Simulation summary

Calculations on a (11-20) slab of Li2UN2 in No. 164 (d_slab = 3.4 Å) with r²SCAN yield an electron work function of 2.5 eV.
Calculations on a (0001) slab of RhPt2Ga2 in No. 164 (d_slab = 10.4 Å) with GGA-PBEsol yield an electron work function of 5.0 eV.
With GGA-PBEsol, we obtain for the (10-10) surface of MgYNi2Ga2 in P-3m1 (14.4 Å film) an electron work function of 4.4 eV.
With r2SCAN+rVV10, we obtain for a (10-10) slab of MgSc2N in No. 194 (d_slab = 5.5 Å) an electron work function of 3.2 eV.
With r²SCAN, we obtain for a (1 0 0) slab of Sr2Pt2Sn in No. 15 (d_slab = 9.8 Å) an electron work function of 2.6 eV.
With GGA-PBEsol, we obtain for an atomically thin sheet of Ag2TcBr6 an electron work function of 5.7 eV.
With HSE03, we obtain for a (11-20) slab of Hf3RhS6 in No. 148 (d_slab = 9.1 Å) an electron work function of 5.0 eV.
With GGA-PBEsol, we obtain for a (1 0 0) slab of Cu2SiTe3 in No. 44 (d_slab = 6.3 Å) an electron work function of 5.1 eV.